Calculated properties

Compound & Space group & Case & Method & Remark & Result \\
\hline
Al1 Ga1 In1 O6 Sc1 & Cm & +2.4% (001) biaxial strain & PBEsol & - & lattice parameter along the a axis 13.16 Å; lattice parameter b 3.245 Å; lattice parameter c 5.852 Å; density 4.796 g/cc; mean nearest-neighbour distance 1.876 Å; shortest O–X distance (X in the first shell) 1.780 Å \\
Ge3 Ni2 Pd2 Si1 & Pm & (001)-plane biaxial strain: +3%, cell clamped out of plane & PBEsol & - & mean nearest-neighbour distance 2.419 Å; shortest Ge–X distance (X in the first shell) 2.427 Å; maximum first-shell Ge–neighbour separation r$_{max}$ 2.962 Å \\
I2 S1 Sb2 Se1 & P2$_{1}$/m & -2.4% axial strain along [001] at fixed cross-section & PBE+D3(BJ) & - & calculated min. direct gap 1.329 eV \\
C2 Pb1 Si2 Sn1 & P3m1 & -3.6% uniaxial strain parallel to [0001] & LDA & - & density of states within about 0.4 eV of the Fermi energy 0.263 states/eV per atom \\
Mo-Os-Hg-Zn compound MoOsHgZn & P4mm & under 8 GPa pressure & MACE-MPA-0 (machine-learned potential) & doubtful: it relaxed to a cell whose proportions differ from the given one's by over 8% & volume per atom 15.6 Å3/atom \\
mercury zinc selenide Hg$_{4}$ZnSe$_{5}$ & R3m & (0001)-plane biaxial strain: +1%, cell clamped out of plane & Stillinger-Weber (force field) & - & E(ε) − E(0) 2.123 meV/atom; half-trace of the in-plane stress tensor (compression negative) 1.248 GPa \\
NiGe & Pm-3m & - & PBE & - & single-crystal elastic constant C44 9.44 GPa \\
Ge1 Hf1 Mg2 O6 & R3 & - & AM05 & doubtful & harmonic mean of the directional hole effective masses 4.180 m₀ \\